Simulation summary

r²SCAN+rVV10 gives C10H18N4O3 (space group Cmcm) a valence-band separation E_v1 − E_v2 of 0.00 eV.